Simulation summary

When ScIn4N5 (space group I4/m, #87) is calculated with PBEsol, the wavenumber of the lowest-lying optical phonon at the Brillouin zone centre (negative if imaginary) is 138.1 cm⁻¹.
When YNiAu (space group P21/c, #14) is calculated with MACE-MPA-0 (machine-learned potential), the wavenumber of the lowest-lying optical phonon at the Brillouin zone centre (negative if imaginary) is 57.41 cm⁻¹.